First-principles data

CoRh8 (I4/mmm, no. 139), (001) surface plane, 3.7 Å thick film; r²SCAN (remark: not the ground state; doubtful); workfunction 4.84 eV
Co2HfSi2 (I4/mmm); BEEF-vdW; density of electronic states g(E) within roughly 0.4 eV on either side of the Fermi level 0.569 states/eV per atom